First-principles data

glassy InGaZnO4, O atom (bonded to 2 In and 1 Ga; 3.22 Å from the defect) at an O vacancy (charge 0; the missing O was bonded to 2 In and 1 Ga; nearest metals Ga at 1.7 Å, In at 1.9 Å, In at 2.7 Å, In at 3.5 Å and In at 3.6 Å) | LAK on r2SCAN geometries (remark: such values missed their lab check; a learned potential made the glass) | ¹⁷O quadrupolar coupling constant C_Q: 5.09 MHz